Computed values

r²SCAN run on triclinic Ca₆Te₂O₁₃ (P1) finished: self-trapping energy for holes = 1.18 eV, depth of the in-gap state of the self-trapped hole = 2.55 eV
r²SCAN run on trigonal rubidium hexafluorohafnate (P3̄m1) finished: self-trapping energy for holes = 1.91 eV, depth of the in-gap state of the self-trapped hole = 4.82 eV
r2SCAN+rVV10 run on rhombohedral Rb₃₁GaB₂F₈Br₂₄Cl₆ (R3m) finished: self-trapping energy for holes = 1.76 eV, depth of the in-gap state of the self-trapped hole = 3.27 eV
r²SCAN run on tetragonal silver orthosilicate (P4₂/n) (remark: no self-trapped carrier was found) finished: self-trapping energy for holes = 0.00 eV
r²SCAN run on monoclinic SnHfSr₃BaO₇S (C2/m) finished: self-trapping energy for holes = 0.37 eV, depth of the in-gap state of the self-trapped hole = 1.52 eV
r²SCAN run on Rb2MgHfO2F4 (P4/mmm) finished: self-trapping energy for holes = 0.56 eV, depth of the in-gap state of the self-trapped hole = 1.67 eV
r²SCAN run on orthorhombic lithium orthotitanate (Cmcm) finished: self-trapping energy for holes = 0.68 eV, depth of the in-gap state of the self-trapped hole = 1.72 eV, O-site self-trapped hole (STH) level above the valence band edge = 1.72 eV
r²SCAN run on tetragonal LiBrF₄ (I4̄) finished: self-trapping energy for holes = 1.15 eV, depth of the in-gap state of the self-trapped hole = 3.14 eV
r²SCAN run on KScOF2 (P4/mmm) finished: self-trapping energy for holes = 1.00 eV, depth of the in-gap state of the self-trapped hole = 2.63 eV
r²SCAN run on CaCu2HfO4 (Pnnm) finished: self-trapping energy for holes = 0.19 eV, depth of the in-gap state of the self-trapped hole = 0.51 eV
r²SCAN run on Ba2TiGeO6 (Fm-3m) finished: self-trapping energy for holes = 0.32 eV, depth of the in-gap state of the self-trapped hole = 1.18 eV
r²SCAN run on orthorhombic KGa₃O₅ (potassium gallium oxide) (P2₁2₁2₁) finished: self-trapping energy for holes = 0.92 eV, depth of the in-gap state of the self-trapped hole = 2.21 eV
r2SCAN+rVV10 run on TlPF6 (R-3) finished: self-trapping energy for holes = 1.34 eV, depth of the in-gap state of the self-trapped hole = 3.12 eV
r2SCAN+rVV10 run on monoclinic NaTeO₃F (P2₁/c) finished: self-trapping energy for holes = 1.13 eV, depth of the in-gap state of the self-trapped hole = 2.45 eV
r²SCAN run on triclinic TlGa₉O₁₀H₁₀F₂₀ (P1̄) finished: self-trapping energy for holes = 1.47 eV, depth of the in-gap state of the self-trapped hole = 3.25 eV
r²SCAN run on orthorhombic CaZnN₂H₄F₂ (Cmcm) finished: self-trapping energy for holes = 0.92 eV, depth of the in-gap state of the self-trapped hole = 2.37 eV